{"compound": "(101) face of alpha-cristobalite SiO2 carrying 4.9 hydroxyls per square nanometre as single silanols", "system": "adsorbed product of the step Hf-O-H* + Sn(NMe2)4 → Hf-O-Sn(NMe2)3* + HNMe2 (earlier: HfCl4 binds at O-H and loses Cl as HCl, then H2O replaces the grafted group's Cl with OH, releasing HCl (three times)), adsorbed at an areal density of 0.61/nm²", "method": "r²SCAN on r²SCAN+rVV10 geometries", "remark": "the product may have lower forms", "shift of the vacuum level by the adsorbate (relative to the adsorbate-free surface) [eV]": -0.89}